First-principles data

polar orthorhombic (Pca21) ZrO2 with Sr on 3.12% of the cation sites and compensating vacancies on 1.56% of the O sites, film orientation (111), biaxial strain +3%, alloy model: one Zr31SrO63 SQS, domain state: single, tensor axes: 1 = long axis, 3 = P direction from the fluorite reference by PBEsol (remark: not checked against measurements) -> d33,f (clamped film, out-of-plane) 12.68 pm/V